* 4H-SiC (P63mc) with Ti on 1.56% of the C sites (7.6×10²⁰ cm⁻³), periodic array of neutral dopants, site beside 4 Si (quasi-cubic), at the undoped r2SCAN lattice, site symmetry m, no spin-orbit coupling: LAK on r2SCAN geometries (remark: not checked against measurements) theoretical mean energy of the third-lowest impurity band in the gap (above the valence band edge) 3.07 eV, theoretical bottom of the third-lowest impurity band in the gap (above the valence band edge) 2.98 eV, theoretical top of the third-lowest impurity band in the gap (above the valence band edge) 3.12 eV, filling of the third-lowest impurity band in the gap 0.0 %, share on Ti of the third-lowest impurity band in the gap 51 %, share on Ti's neighbors of the third-lowest impurity band in the gap 8 %
* hexagonal GaN (P63mc) with Bi substituting for 6.25% of the N atoms (2.7×10²¹ cm⁻³), periodic neutral impurities, r2SCAN lattice of the undoped host, spin-orbit coupling neglected: LAK on r2SCAN geometries (remark: not checked against measurements; the doped cell is a semimetal) theoretical mean energy of the third-lowest impurity band in the gap (above the valence band edge) 2.14 eV, theoretical bottom of the third-lowest impurity band in the gap (above the valence band edge) 1.28 eV, theoretical top of the third-lowest impurity band in the gap (above the valence band edge) 2.79 eV, filling of the third-lowest impurity band in the gap 100 %, share on Bi of the third-lowest impurity band in the gap 38 %, share on Bi's neighbors of the third-lowest impurity band in the gap 25 %